DFT results

formula & symmetry & system & theory & remark & computed band gap Eg [eV] & experiment \\
\hline
Cu3O4P & P-43m & - & MS0 & - & 0.0 & - \\
Cu4PbS4Se2Si & Cm & (001) plane strained biaxially by -1.2% & HISS & doubtful & 0.3 & - \\
Cd5SSe5Zn & P3m1 & (0001) plane strained biaxially by -1% & GW (G₀W₀@r2SCAN) & - & 1.6 & - \\
Hf2S2SeTe & Cm & Cm site ordering, fraction of unlike pairs = 50% & r2SCAN & doubtful: a label or description may not fit the structure that was computed & 0.3 & - \\
Nb2S3Te & - & atomically thin sheet, +1.6% uniaxial strain along the shortest lattice vector & LDA & - & 0.0 & - \\
S2SeTeZn4 & Aem2 & - & HSE06 & - & 2.0 & - \\
C54 Ge2Ti & Fddd & +2% axial strain in the [100] direction & HISS+SOC & - & 0.0 & unstrained Ge2Ti (Fddd): band gap = 0 eV (metallic, no gap) \\
B2IrPdSc & I-4m2 & - & HSE06 & - & 0.0 & - \\
LiNbO3-type O3SnZn & R3c & (11-20) plane strained biaxially by +0.75% & BEEF-vdW & - & 1.0 & unstrained O3SnZn (R3c): band gap = 3.4 eV \\
CdNiPt4 & P4/mmm & - & HSEsol & - & 0.0 & - \\
CsCu2I4Tl & I222 & - & PBEsol & - & 2.5 & - \\
Hf2N2Se & P6_3/mmc & (0001) plane strained biaxially by +1.6% & MS0 & - & 0.9 & - \\
Pt4Ni4Ga & I4/mmm & - & HSEsol & - & 0.0 & - \\
LaNiAs2 & P4/nmm & +2% biaxial strain in the (001) plane & HSE06 & - & 0.0 & - \\
Fe4CoNi15 & P4/mmm & -3% uniaxial strain along [110], other dimensions held & HISS & - & 0.0 & - \\
PbS2Se2Zn3 & Pmm2 & - & r2SCAN & - & 1.2 & - \\